## zircon-type ytterbium orthoarsenate, +3% uniaxial deformation along [001]
HSE06 results
mean transverse strain: -0.952 %

## AlNi3U2 (P63/mmc, No. 194), +0.8% uniaxial deformation along [11-20]
PBEsol results
mean transverse strain: -0.243 %

## ordered In0.6Al0.4P0.4Sb0.6 (R3m, No. 160), +2.4% uniaxial deformation along [1-100]
r2SCAN results
mean transverse strain: -0.587 %

## FeLaSi3 (I4mm, No. 107), -3% uniaxial deformation along [110]
r2SCAN results
mean transverse strain: 0.680 %

## As3Ga4InN2 (R3m, No. 160), -1.2% uniaxial deformation along [11-20]
PBEsol results
mean transverse strain: 0.349 %

## AgCu (R-3m, No. 166), -1.5% uniaxial deformation along [0001]
r2SCAN results
mean transverse strain: 0.465 %

## Co3Cu5Pt4 (P3m1, No. 156), -0.75% uniaxial deformation along [11-20]
PBEsol results
mean transverse strain: 0.226 %

## Cd6S5Te (R3, No. 146), -0.5% uniaxial deformation along [1-100]
HSE06 results
mean transverse strain: 0.173 %